According to rev-vdW-DF2 on r²SCAN+rVV10 geometries, one HF molecule in As2Se3 with an amorphous structure (lowest-energy interstitial site of one cell, centre 2.92 Å from the nearest pristine host atom, shortest contact with the host H···Se 2.23 Å) (remark: not checked against measurements; a learned potential made the glass) has a solution energy (relative to the free gas, negative if bound) of -0.49 eV.

According to r²SCAN on r²SCAN+rVV10 geometries, one Kr atom in Al2SiO5 with an amorphous structure (lowest-energy interstitial site of one cell, centre 2.55 Å from the nearest pristine host atom, shortest contact with the host Kr···O 2.78 Å) (remark: not checked against measurements; a learned potential made the glass) has a solution energy (relative to the free gas, negative if bound) of 0.71 eV.